Ca8Nb7VO24(O2)4 in P1 by r²SCAN => computed band gap 2.3 eV
orthorhombic AgInTe₃Zn in C222₁ by r²SCAN => computed band gap 0.8 eV
Mg2GaAsN4 in Pmn21 by r²SCAN => bulk modulus 156 GPa
ScGe3 in Cmcm by LDA => bulk modulus 95 GPa